Calculated properties

Within r2SCAN, Mn2Ir4HgGe (R-3m) (-1.5% biaxial strain in the (0001) plane) is found to have a density of states within about 0.2 eV of the Fermi level of 0.486 states/eV per atom, a spin polarisation near the Fermi level of 73.73 %, a largest spin moment on one atom of 3.682 μB, an energy relative to the unstrained cell of 8.460 meV/atom and a mean in-plane stress, positive in tension of -6.187 GPa. TiN (titanium mononitride) (+2% biaxial strain in the (110) plane, other dimensions held) was studied in PBE, where its density of states within about 0.2 eV of the Fermi level equals 0.452 states/eV per atom, its mean Fermi velocity equals 6.643 10⁵ m/s, its energy relative to the unstrained cell equals 14.95 meV/atom and its mean in-plane stress, positive in tension equals 12.16 GPa. trigonal TiTaNbN3 (titanium tantalum niobium nitride) (P3m1, trigonal) was studied in r2SCAN, where its density of states within about 0.2 eV of the Fermi level equals 0.415 states/eV per atom. Within PBE, Pt2Pd2GeSi3 (Pm) is found to have a density of states within about 0.2 eV of the Fermi level of 0.289 states/eV per atom.